DFT results

With r²SCAN+rVV10, we obtain for beta-Pb<sub>3</sub>V<sub>2</sub>O<sub>8</sub> a density ρ of 7.21 g/cc, a decomposition energy (negative if stable) of -7 meV per atom and an energy of cohesion of 5.34 eV/atom.